Calculated properties

substitutional Be on the W site in amorphous WN, average over sites by RPBE on r2SCAN geometries (remark: not checked against measurements; a learned potential made the glass; some hops differ from the host atom's; only 1 site gave a value; sites were chosen for an easy hop of the host's atom) → binding energy to a neighbouring W vacancy (positive if they attract) 0.89 eV